Computed values

Crystal  Theory  Remark  Result
non-crystalline Co₈₁B₁₀P₉ (at.%)  r2SCAN meta-GGA  a learned potential made the glass  density 8.27 g/cm³
(Al₂O₃)₀.₃₂₉(SiO₂)₀.₄₁₄(B₂O₃)₀.₁(CaO)₀.₁₅₇ glass  r2SCAN+rVV10  a learned potential made the glass  density 2.589 g/cm³; Young's modulus 80.106 GPa; mean coordination of the cations 4.247; mean bond length 1.800 Å; formation energy -3.051 eV/atom